Crystal, Symmetry, Functional, Remark, Formation energy referenced to the Pnma phases of USSe and ZrSSe [meV per atom]
ZrUS2Se2, Pmn21, mBEEF, doubtful: it includes the strain energy of another functional's geometry, 40.56
Zr3US4Se4, Pm, HSE12s, doubtful: it includes the strain energy of another functional's geometry, 22.27